DFT results

r2SCAN meta-GGA run on hcp platinum [P6_3/mmc, #194] finished: optical absorption per unit volume of a small spherical particle in water between 400 and 700 nm = 13 μm²/μm³, optical absorption per unit volume of a small spherical particle in water between 700 and 1350 nm = 1.8 μm²/μm³
r2SCAN meta-GGA run on tetragonal CaY2Ir2 [P4/mbm, #127] finished: optical absorption per unit volume of a small spherical particle in water between 400 and 700 nm = 15 μm²/μm³, optical absorption per unit volume of a small spherical particle in water between 700 and 1350 nm = 5.2 μm²/μm³
r2SCAN meta-GGA run on tetragonal EuMn4Al8 [I4/mmm, #139] finished: optical absorption per unit volume of a small spherical particle in water between 400 and 700 nm = 15 μm²/μm³, optical absorption per unit volume of a small spherical particle in water between 700 and 1350 nm = 5.5 μm²/μm³
r2SCAN meta-GGA run on monoclinic Au8InAl2 [C2/m, #12] finished: optical absorption per unit volume of a small spherical particle in water between 400 and 700 nm = 16 μm²/μm³, optical absorption per unit volume of a small spherical particle in water between 700 and 1350 nm = 2.8 μm²/μm³
r2SCAN meta-GGA run on tetragonal YRuGe [I4/mmm, #139] finished: optical absorption per unit volume of a small spherical particle in water between 400 and 700 nm = 13 μm²/μm³, optical absorption per unit volume of a small spherical particle in water between 700 and 1350 nm = 4.0 μm²/μm³
r2SCAN meta-GGA run on tetragonal Ca4InBi [P4/mmm, #123] finished: optical absorption per unit volume of a small spherical particle in water between 400 and 700 nm = 15 μm²/μm³, optical absorption per unit volume of a small spherical particle in water between 700 and 1350 nm = 4.3 μm²/μm³
r2SCAN meta-GGA run on trigonal HfZr3Al8 [P3m1, #156] finished: optical absorption per unit volume of a small spherical particle in water between 400 and 700 nm = 11 μm²/μm³, optical absorption per unit volume of a small spherical particle in water between 700 and 1350 nm = 3.9 μm²/μm³
r2SCAN+rVV10 run on rhombohedral Y8Ge3CTe4 [R-3m, #166] finished: optical absorption per unit volume of a small spherical particle in water between 400 and 700 nm = 13 μm²/μm³, optical absorption per unit volume of a small spherical particle in water between 700 and 1350 nm = 5.2 μm²/μm³
r2SCAN meta-GGA run on cubic Cu2AgSn [Fm-3m, #225] finished: optical absorption per unit volume of a small spherical particle in water between 400 and 700 nm = 13 μm²/μm³, optical absorption per unit volume of a small spherical particle in water between 700 and 1350 nm = 6.9 μm²/μm³
r2SCAN meta-GGA run on tetragonal Ca2RhCuN [P4/mmm, #123] finished: optical absorption per unit volume of a small spherical particle in water between 400 and 700 nm = 29 μm²/μm³, optical absorption per unit volume of a small spherical particle in water between 700 and 1350 nm = 4.7 μm²/μm³
r2SCAN meta-GGA run on monoclinic IrPd2Al8 [C2/m, #12] finished: optical absorption per unit volume of a small spherical particle in water between 400 and 700 nm = 14 μm²/μm³, optical absorption per unit volume of a small spherical particle in water between 700 and 1350 nm = 5.1 μm²/μm³
r2SCAN meta-GGA run on rhombohedral Pd2AgB [R3m, #160] finished: optical absorption per unit volume of a small spherical particle in water between 400 and 700 nm = 25 μm²/μm³, optical absorption per unit volume of a small spherical particle in water between 700 and 1350 nm = 6.2 μm²/μm³